{"compound": "amorphous Si0.81La0.14Al0.05O0.655N0.833", "method": "r2SCAN+rVV10", "remark": "a learned potential made the glass; this method failed its lab check; its conductivities tend to be low", "Allen-Feldman thermal conductivity at 100 K [W m⁻¹ K⁻¹]": 0.388, "Allen-Feldman thermal conductivity at 150 K [W m⁻¹ K⁻¹]": 0.601, "Allen-Feldman thermal conductivity at 200 K [W m⁻¹ K⁻¹]": 0.761, "Allen-Feldman thermal conductivity at 250 K [W m⁻¹ K⁻¹]": 0.880, "Allen-Feldman thermal conductivity at 400 K [W m⁻¹ K⁻¹]": 1.09, "Allen-Feldman thermal conductivity at 500 K [W m⁻¹ K⁻¹]": 1.17}
{"compound": "amorphous Hf50Mg50 oxide", "method": "r2SCAN+rVV10", "remark": "a learned potential made the glass; this method failed its lab check; its conductivities tend to be low", "Allen-Feldman thermal conductivity at 100 K [W m⁻¹ K⁻¹]": 0.405, "Allen-Feldman thermal conductivity at 150 K [W m⁻¹ K⁻¹]": 0.587, "Allen-Feldman thermal conductivity at 200 K [W m⁻¹ K⁻¹]": 0.724, "Allen-Feldman thermal conductivity at 250 K [W m⁻¹ K⁻¹]": 0.822, "Allen-Feldman thermal conductivity at 400 K [W m⁻¹ K⁻¹]": 0.975, "Allen-Feldman thermal conductivity at 500 K [W m⁻¹ K⁻¹]": 1.02}
{"compound": "amorphous Ge43S40Te17", "method": "r2SCAN+rVV10", "remark": "a learned potential made the glass; this method failed its lab check; its conductivities tend to be low", "Allen-Feldman thermal conductivity at 600 K [W m⁻¹ K⁻¹]": 0.189}
{"compound": "amorphous Ga20Ge16Se14S50 (at.%)", "method": "r2SCAN+rVV10", "remark": "a learned potential made the glass; this method failed its lab check; its conductivities tend to be low", "Allen-Feldman thermal conductivity at 600 K [W m⁻¹ K⁻¹]": 0.228}
{"compound": "amorphous Ta52Bi35Ge13 oxide", "method": "r2SCAN+rVV10", "remark": "a learned potential made the glass; this method failed its lab check; its conductivities tend to be low", "Allen-Feldman thermal conductivity at 600 K [W m⁻¹ K⁻¹]": 0.683}
{"compound": "amorphous (ZnO)0.817(Ga2O3)0.13(In2O3)0.053", "method": "r2SCAN+rVV10", "remark": "a learned potential made the glass; this method failed its lab check; its conductivities tend to be low", "Allen-Feldman thermal conductivity at 600 K [W m⁻¹ K⁻¹]": 0.845}
{"compound": "amorphous In2O3–SnO2 (66.7 mol% In2O3, 33.3 mol% SnO2)", "method": "r2SCAN+rVV10", "remark": "a learned potential made the glass; this method failed its lab check; its conductivities tend to be low", "Allen-Feldman thermal conductivity at 600 K [W m⁻¹ K⁻¹]": 0.880}
{"compound": "amorphous Ge23Si6Se71 (at.%)", "method": "r2SCAN+rVV10", "remark": "a learned potential made the glass; this method failed its lab check; its conductivities tend to be low", "Allen-Feldman thermal conductivity at 600 K [W m⁻¹ K⁻¹]": 0.139}